| compound | space group | theory | elastic stiffness c44 [GPa] | polycrystalline Poisson's ratio ν (Hill average) | longitudinal wave velocity of the polycrystalline aggregate [km/s] | shear sound speed (polycrystalline) [km/s] | θD from elastic constants [K] |
|---|---|---|---|---|---|---|---|
| Ru₂CuAl | Fm3̄m | PET-MAD-S 1.6 (machine-learned potential) | 142.4 | 0.323 | 5.857 | 2.994 | 424.8 |